Compound & Space group & System & Method & Average volume per atom [Å3/atom] \\
\hline
Pb5Se4Te & C2/m & +1.5% uniaxial strain along [001] & DFT-PBEsol & 29.5 \\
Sc5SbP4 & Immm & - & DFT (r2SCAN) & 20.1 \\
Cu$_5$W & P$\bar{6}$2m & - & DFT-PBEsol & 12.1 \\
Ca$_2$SrBa$_3$S$_6$ & Cm & - & DFT-PBEsol & 27.6 \\